compound, symmetry, case, functional, remark, result
Cs2MoOBr5, I4mm, "(100) surface, 7.5 Å film", HSE06, -, surface formation energy 0.1 J/m²
Ru2Co2NiSi10, -, "(110) film, about 9 Å thick (on the ordered crystal's own axes), with V for the outermost Co", HSE12, -, net spin moment 0.2 μB per atom
Ti3Hf3Ge2Si, #189, "(10-10) slab, 18.1-Å-thick slab", optB88-vdW, -, D(E) averaged from about 0.2 eV below to about 0.2 eV above E_F 0.767 states/eV per atom
SnSrS2, #8, "(010) slab, 11.7-Å-thick slab", optB86b-vdW, -, EA 2.5 eV
Al2Cu2NiRhHf2, #115, "neutral Hf antisite on the Rh site, 32 atoms per supercell, pure elements as reference", r2SCAN-L, doubtful: it includes the strain energy of another functional's geometry, formation enthalpy 3.9 eV
Cu2MgBa, #166, -, HSE06, -, computed electronic band gap 0.0 eV
AgBaF5, #2, "neutral F vacancy defect (site 2 of 5), supercell size: 28 atoms", r2SCAN+D3(BJ), -, total spin moment per cell 1 μ_B; highest spin magnetic moment among all atomic sites 0.514 μ_B
In2Ti5Sb, #139, "neutral Sb antisite on the Ti site (next to 4 In, 2 Sb and 6 Ti), supercell size: 32 atoms", PBEsol, -, D(E) averaged from about 0.4 eV below to about 0.4 eV above E_F 0.840 states/eV per atom